Sr2La4Mg2RuO12 (I4/mmm) was studied in r2SCAN meta-GGA, where its bulk modulus B equals 146 GPa.
GaHf3N2 (P63/mmc, No. 194) was studied in r2SCAN meta-GGA, where its CIE 1976 lightness equals 83, its color coordinate a* equals -5, its b* equals 4 and its CIELAB chroma equals 6.
Co3NbO8 (Cc, No. 9) was studied in r2SCAN+U, where its bulk/shear modulus ratio equals 2.04, its longitudinal sound velocity vL equals 6.65 km s⁻¹, its speed of sound (transverse waves) equals 3.62 km s⁻¹, its mean sound speed equals 4.04 km s⁻¹, its Debye temperature (ΘD) equals 551 K and its minimum lattice contribution to the thermal conductivity equals 1.6 W/m-K.
Within r2SCAN meta-GGA, Ca3IrGe3 (Cmcm, No. 63) is found to have a volume per atom of 21.8 A^3/atom.
Sr3Fe2(SeO3)6 (R-3c, No. 167) was studied in r2SCAN+U, where its iron 3d occupation number per atom equals 5.6, its VBM-referenced center of mass of the occupied Fe 3d partial DOS equals -5.81 eV, its selenium 4p occupation number per atom equals 2.1, its VBM-referenced center of mass of the occupied Se 4p partial DOS equals -4.69 eV, its oxygen 2p occupation number per atom equals 5.0 and its VBM-referenced center of mass of the occupied O 2p partial DOS equals -2.55 eV.
NiIrZn2 (P4/mmm, No. 123) was studied in r2SCAN meta-GGA, where its ρ × λ (worst axis) equals 15.3 ×10⁻¹⁶ Ω m².
As measured, MnNiSi (Pnma) has an ordered moment of 2.4 μB (TiNiSi type, for Mn). Within r2SCAN meta-GGA, MnNiSi (Pnma, No. 62) is found to have a μ_Mn of 3.15 μ_B, a μ_Ni of 0.10 μ_B and a μ_Si of -0.11 μ_B.
Within r2SCAN meta-GGA, Au2In3Al (P-4m2) is found to have an average QTAIM atomic volume of Au of 28.9 Å^3, an average QTAIM atomic volume of In of 21.3 Å^3 and an average QTAIM atomic volume of Al of 11.5 Å^3.
YCo2As2 (I4/mmm, No. 139) was studied in r2SCAN meta-GGA, where its bulk modulus B equals 131 GPa.
CaBiS2F (P4/nmm, No. 129) was studied in r2SCAN+rVV10, where its hull distance equals 26 meV atom⁻¹, its energy of cohesion equals 4.35 eV/atom, its volumetric mass density equals 5.20 g/cc and its SOC-corrected formation energy equals -1.928 eV/atom.
TlIn2TiBr6 (P-1) was studied in HSE06 hybrid DFT, where its size of the largest magnetic moment inside any titanium atomic sphere equals 0.86 μ_B.
Within r2SCAN meta-GGA, ZrFeAs (Pnma, No. 62) is found to have a volume per atom of 16.0 A^3/atom.
struvite-(K) (KMgPO4·6H2O) was studied in r2SCAN+rVV10, where its hole eff. mass (b direction) equals 8.8 m0 and its hole mass parallel to the c-axis equals 41 m0.
Within r2SCAN meta-GGA, PdGa3 (Pnma) is found to have a N(EF) of 0.29 per eV per atom.
RbTl2PuCl6 (P21/c, No. 14) was studied in r2SCAN+U, where its plutonium 5f occupation number per atom equals 5.2, its VBM-referenced center of mass of the occupied Pu 5f partial DOS equals -0.55 eV, its chlorine 3p occupation number per atom equals 5.5 and its VBM-referenced center of mass of the occupied Cl 3p partial DOS equals -2.67 eV.
Y3RhIr2Ga2Sn (Amm2) was studied in r2SCAN meta-GGA, where its Vzz at the Sn nucleus equals -0.79 ×10²¹ V/m² and its asymmetry parameter η of the Sn EFG tensor equals 0.50.